Crystal; Symmetry; Theory; Result
AgPbBiCl6; P-31c; r2SCAN+rVV10; "nearest neighbours (Bi–Cl) 2.72 Å; nearest neighbours (Ag–Cl) 2.73 Å; nearest neighbours (Pb–Cl) 2.89 Å"
KPuTeSe; R3m; r2SCAN+rVV10; "nearest neighbours (Pu–Se) 2.96 Å; nearest neighbours (Pu–Te) 3.14 Å; nearest neighbours (K–Se) 3.35 Å"
MgPd7As2Te2; I4/mmm; r²SCAN; "nearest neighbours (Pd–As) 2.44 Å; nearest neighbours (Pd–Te) 2.70 Å; nearest neighbours (Mg–Pd) 2.79 Å"
Rh2Al; Pnma; r²SCAN; nearest neighbours (Rh–Al) 2.51 Å
Sr2MnMoO6; P1; r2SCAN+U; "nearest neighbours (Mo–O) 1.86 Å; nearest neighbours (Mn–O) 1.90 Å; nearest neighbours (Sr–O) 2.51 Å"
Tl3In3SnI8; R-3m; r2SCAN+rVV10; "nearest neighbours (Sn–I) 3.22 Å; nearest neighbours (In–I) 3.43 Å; nearest neighbours (Tl–I) 3.46 Å"
CaPd3Si2; Imma; r²SCAN; "nearest neighbours (Pd–Si) 2.44 Å; nearest neighbours (Ca–Pd) 3.10 Å"
Hf3ZrNi2; Fmm2; r²SCAN; "nearest neighbours (Ni–Ni) 2.61 Å; nearest neighbours (Hf–Ni) 2.69 Å; nearest neighbours (Zr–Ni) 2.77 Å"
KTl2TaS4; Pmn21; r2SCAN+rVV10; "nearest neighbours (Ta–S) 2.26 Å; nearest neighbours (Tl–S) 2.85 Å; nearest neighbours (K–S) 3.07 Å"
K2Mg2SbP; P4mm; r2SCAN+rVV10; "nearest neighbours (Mg–P) 2.68 Å; nearest neighbours (Mg–Sb) 2.86 Å; nearest neighbours (K–P) 3.51 Å; nearest neighbours (K–Sb) 3.51 Å"
Ca3Pd2As3; Cmcm; r²SCAN; "nearest neighbours (As–As) 2.46 Å; nearest neighbours (Pd–As) 2.48 Å; nearest neighbours (Ca–Pd) 3.02 Å; nearest neighbours (Ca–As) 3.03 Å"
SrGa2Bi; P2_1/m; r2SCAN+rVV10; "nearest neighbours (Ga–Ga) 2.61 Å; nearest neighbours (Ga–Bi) 2.80 Å; nearest neighbours (Sr–Ga) 3.39 Å"